Crystal; Space group; Case; Functional; Remark; Mean Fermi velocity [10⁵ m/s]
zirconium chromium nitride (ZrCrN2); P-6m2; -; DFT-PBEsol; -; 1.735
Ni2NBr; P3m1; -; AM05; doubtful; 2.300
Pd-Pb-Zn compound PdPb2Zn; Pmm2; -; revPBE; doubtful; 7.801
CsCl-type CdAg; -; -; PW91; doubtful; 14.63
PtNiGeSi; P4mm; -; DFT-PBEsol; -; 6.291
Fe-Co-Ni compound Fe2CoNi; P4/mmm; -; DFT-PBE; doubtful; 2.315
nickel monoarsenide (NiAs); F-43m; -; DFT-PBE; doubtful; 6.339
barium monosilicide (BaSi); Cmcm; +3% biaxial strain in the (001) plane; PBE+D3(BJ)+SOC; doubtful; 3.061
In-Bi compound In3Bi; Fm-3m; -; DFT (r2SCAN); doubtful; 9.930
Sb2CuSn; Fm-3m; -; DFT-PBE; -; 9.258
gold indium selenide (AuInSe2); P3m1; -; revPBE; doubtful; 3.299
indium(II) telluride (InTe); P6_3/mmc; -; DFT (LDA); doubtful; 6.962